Calculated properties

Within harmonic transition-state theory on optB88-vdW//rev-vdW-DF2, H loss from adsorbed CH3OH to give CH2OH* and H* on Mo(110) after preadsorption of 2.3 C5H5 per nm² (1.75 nm² cell) (remark: the same calculation in rev-vdW-DF2 missed its lab check on clean surfaces' barriers; any barrier to entering the layer is left out) is found to have a base-10 logarithm of the reaction probability per incident gas molecule at 300 °C, if not blocked by the layer of -3.5.